Within HSE03, K4Pd2H6BrCl in Imm2 is found to have a computed band gap E_g of 3.34 eV. Within r²SCAN, CsRbZn2P2 in P-3m1 is found to have a computed band gap E_g of 0.84 eV.